According to DFT-HSE06, interstitial H atom in the vicinity of the a-Al₂O₃/a-SiO₂ interface (distance to interface 1 = 3.0 Å, in a-Al₂O₃, CN(O) = 1 at q = +1, CN(Al) = 2 at q = -1) (remark: one site in one model; a metastable level; includes a wider rearrangement of the stack; the H stays a proton, with its electrons on the stack's own atoms; this method missed its lab check) has an Et − Ev (0/-1), a-Al₂O₃ of 2.85 eV, an EC − Et (0/-1, a-Al₂O₃) of 2.59 eV, an Et − Ev (0/-1), a-SiO₂ of 3.36 eV and an EC − Et (0/-1, a-SiO₂) of 4.11 eV.